Compound & Case & Method & Remark & Thermochemical threshold energy at 0 K [eV] \\
\hline
gas-phase ion-pair formation e⁻ + Ru(dmbd)(CO) → Ru(dmbd)⁻ + CO⁺ + e⁻ & dmbd: 2,3-dimethylbutadiene & PBE0-D3(BJ)//ωB97X-D3(BJ) & not checked against measurements & 16.04 \\
dissociative electron capture by gaseous Si$_{2}$H$_{4}$ to give Si$_{2}$H$_{3}$ + H⁻ & parent molecule: disilene & ωB97M-V//ωB97X-D3(BJ) & not checked against measurements & 2.51 \\
the gas-phase dissociative electron attachment e⁻ + CrO2Me2 → CrO2Me⁻ + CH3 & - & ωB97M-V//ωB97X-D3(BJ) & not checked against measurements; unsure, as CCSD(T) disagrees; the double hybrid and the other functionals disagree & -0.72 \\
gas-phase dissociative ionization e⁻ + InMe(NEtMe) → In(NEtMe) + CH3⁺ + 2 e⁻ & - & B2GP-PLYP-D3(BJ)//ωB97X-D3(BJ) & not checked against measurements & 10.44 \\
the gas-phase ion-pair formation e⁻ + In(AsH3) → In⁻ + AsH3⁺ + e⁻ & - & r2SCAN-D4//ωB97X-D3(BJ) & not checked against measurements; an atom's spin-orbit lowering may be too small & 9.39 \\
ionizing electron–Ru(CO)$_{4}$(NH$_{3}$) collision producing Ru(CO)$_{3}$(NH$_{3}$) + CO⁺ + 2e in the gas phase & - & r2SCAN-D4//ωB97X-D3(BJ) & not checked against measurements & 15.19 \\
process GeHI(g) + e⁻ → GeI(g) + H⁺(g) + 2e⁻ & - & CCSD(T)//ωB97X-D3(BJ) & not checked against measurements & 16.35 \\
electron-induced dipolar dissociation of gaseous SbH$_{2}$Br into H⁻ and SbHBr⁺ & - & B2GP-PLYP-D3(BJ)//ωB97X-D3(BJ) & not checked against measurements & 10.36 \\
process ZrF(NH$_{2}$)(g) + e⁻ → Zr(NH$_{2}$)(g) + F⁺(g) + 2e⁻ & - & B2GP-PLYP-D3(BJ)//ωB97X-D3(BJ) & not checked against measurements; a ground state's spin is unsure; spin-contaminated & 24.04 \\
the gas-phase dissociative electron attachment e⁻ + TaF2(OH) → TaF(OH) + F⁻ & - & r2SCAN-D4//ωB97X-D3(BJ) & not checked against measurements; a ground state's spin is unsure & 3.23 \\
the gas-phase dissociative electron attachment e⁻ + YI → Y + I⁻ & - & PBE0-D3(BJ)//ωB97X-D3(BJ) & not checked against measurements; an atom's spin-orbit lowering may be too small & 0.63 \\
gas-phase dissociative ionization e⁻ + InMe(SMe) → InMe + SMe⁺ + 2 e⁻ & - & r2SCAN-D4//ωB97X-D3(BJ) & not checked against measurements & 10.77 \\
gas-phase dissociative electron attachment e⁻ + MoO2(NEtMe) → MoO(NEtMe)⁻ + O & - & PBE0-D3(BJ)//ωB97X-D3(BJ) & not checked against measurements & 5.80 \\
gas-phase dissociative ionization e⁻ + SiH2(iPr) → SiH2⁺ + iPr + 2 e⁻ & - & CCSD(T)//ωB97X-D3(BJ) & not checked against measurements & 11.54 \\
Al⁻ formation from gaseous Al(OH$_{2}$) by electron attachment with loss of neutral H$_{2}$O & - & PBE0-D3(BJ)//ωB97X-D3(BJ) & not checked against measurements; a structure keeps a stray imaginary mode; the neutral has a lower form & -0.13 \\
gas-phase dissociative electron attachment e⁻ + Ru(allyl)2(cod) → Ru(allyl)2⁻ + cod & cod: 1,5-cyclooctadiene & r2SCAN-D4//ωB97X-D3(BJ) & not checked against measurements & 1.27 \\
gas-phase dissociative ionization e⁻ + Ru(EtCp)Et(CO) → RuEt(CO)⁺ (rearranged) + EtCp + 2 e⁻ & - & PBE0-D3(BJ)//ωB97X-D3(BJ) & not checked against measurements; a ground state's spin is unsure & 11.04 \\
gas-phase dissociative ionization e⁻ + Si(CH2SiMe3)(OMe)3 → Si(OMe)3 + CH2SiMe3⁺ (rearranged) + 2 e⁻ & - & ωB97M-V//ωB97X-D3(BJ) & not checked against measurements & 10.66 \\
the gas-phase dissociative ionization e⁻ + RuMe(CO)2 → RuMe(CO)⁺ + CO + 2 e⁻ & - & r2SCAN-D4//ωB97X-D3(BJ) & not checked against measurements & 9.50 \\
electron-induced dipolar dissociation of gaseous WF$_{2}$Cl$_{2}$ into F⁻ and WFCl$_{2}$⁺ & - & ωB97M-V//ωB97X-D3(BJ) & not checked against measurements; a ground state's spin is unsure & 10.03 \\
WBr⁻ + Cl dissociation channel of electron attachment to an isolated WClBr molecule & - & B2GP-PLYP-D3(BJ)//ωB97X-D3(BJ) & not checked against measurements; a ground state's spin is unsure & 2.99 \\
gas-phase dissociative ionization e⁻ + GaMe(OiPr) → Ga(OiPr) + CH3⁺ + 2 e⁻ & - & ωB97M-V//ωB97X-D3(BJ) & not checked against measurements & 10.58 \\
electron-induced dipolar dissociation of gaseous MnH(CO) into H⁻ and Mn(CO)⁺ & - & r2SCAN-D4//ωB97X-D3(BJ) & not checked against measurements & 8.88 \\
process PdOCl(g) + e⁻ → PdCl(g) + O⁺(g) + 2e⁻ & - & PBE0-D3(BJ)//ωB97X-D3(BJ) & not checked against measurements & 16.37 \\
non-resonant production of the Fe⁺/O⁻ ion pair by electron impact on gaseous FeO & - & B2GP-PLYP-D3(BJ)//ωB97X-D3(BJ) & not checked against measurements; the double hybrid and the other functionals disagree; a ground state's spin is unsure & 9.79 \\
electron-induced dipolar dissociation of gaseous ZrI$_{2}$ into I⁻ and ZrI⁺ & - & r2SCAN-D4//ωB97X-D3(BJ) & not checked against measurements & 7.35 \\
the gas-phase ion-pair formation e⁻ + In(OH)2 → In(OH)⁺ + OH⁻ + e⁻ & - & B2GP-PLYP-D3(BJ)//ωB97X-D3(BJ) & not checked against measurements & 9.08 \\
the gas-phase dissociative electron attachment e⁻ + Mo(NCMe)2 → Mo(NCMe)⁻ + MeCN & NCMe: acetonitrile & PBE0-D3(BJ)//ωB97X-D3(BJ) & not checked against measurements; a ground state's spin is unsure & -0.42 \\
gas-phase dissociative ionization e⁻ + TeCl(NMe2) → TeCl + NMe2⁺ + 2 e⁻ & - & B2GP-PLYP-D3(BJ)//ωB97X-D3(BJ) & not checked against measurements; a ground state's spin is unsure; the ion is taken intact, though it has a lower isomer & 10.82 \\
gas-phase ion-pair formation e⁻ + MoO2Me → Mo(O)Me⁺ + O⁻ + e⁻ & - & PBE0-D3(BJ)//ωB97X-D3(BJ) & not checked against measurements & 12.53 \\
the gas-phase dissociative electron attachment e⁻ + WCl3(NH2) → WCl3 + NH2⁻ & - & PBE0-D3(BJ)//ωB97X-D3(BJ) & not checked against measurements & 3.01 \\
gas-phase dissociative electron attachment e⁻ + BMe2(OSiH3) → BMe2⁻ + SiH3O & - & B2GP-PLYP-D3(BJ)//ωB97X-D3(BJ) & not checked against measurements & 6.47 \\